reaction Ru(acac)2(CO)2* → Ru(acac)2(CO)* + CO* on Ru(0001) precovered with 1.9 acac per nm², 1.59 nm² cell, acac: acetylacetonate / r2SCAN+rVV10//rev-vdW-DF2 (remark: the same calculation in rev-vdW-DF2 missed its lab check on clean surfaces' barriers; the saddle has no imaginary mode on a rigid slab; it binds differently on the clean surface) / transition-state destabilization relative to the clean surface, both energies referenced to the gas (positive = less stable): 1.12 eV
reaction Mo((CH3)3CN)2(N(CH3)2)2* → Mo(CH3C(CH2)(CH3)N)((CH3)3CN)(N(CH3)2)2* + H* on Mo(110) precovered with 9.1 NH per nm², 1.75 nm² cell / r2SCAN+rVV10//rev-vdW-DF2 (remark: the same calculation in rev-vdW-DF2 missed its lab check on clean surfaces' barriers; the layer rearranges into a higher form than its reference, and a lower one may exist; getting through the layer probably has a higher barrier; it binds differently on the clean surface) / transition-state destabilization relative to the clean surface, both energies referenced to the gas (positive = less stable): 3.23 eV
C₂H₂* → 2 CH* on O-precovered Rh(111) (11.9 O/nm²), 1.01 nm² cell / rev-vdW-DF2 (remark: this method missed its lab check on clean surfaces' barriers; the layer rearranges into a higher form than its reference, and a lower one may exist; the clean surface's value is doubtful) / transition-state destabilization relative to the clean surface, both energies referenced to the gas (positive = less stable): 2.06 eV
*N₂H₄ → *NH₂NH + *H on NH*-precovered Ir(111), 7.8 NH* nm⁻², 1.03 nm² cell / rev-vdW-DF2 (remark: this method missed its lab check on clean surfaces' barriers) / transition-state destabilization relative to the clean surface, both energies referenced to the gas (positive = less stable): 1.16 eV